First-principles data

We ran LDA on r²SCAN+rVV10 geometries on a T-phase (P42/nmc) Hf0.5Zr0.5O2 (101) film with 6 layers of metal ions and vacuum on both sides (indexed with a 3.6 × 3.6 × 5.2 Å unit cell, Hf and Zr alternating plane by plane, unpassivated faces, 2 In at Hf sites plus 1 vacant O site per 45 Å² cell, dopants in the outermost cation layer) (remark: the same calculation in r2SCAN+rVV10 missed its lab check; includes the doped film's leaving its phase; the doped film is only metastable with the dopants in the middle; includes a rearrangement of a face with the dopants in the middle) and found that its segregation energy of In from the film's middle, negative if favorable is -0.800 eV per In.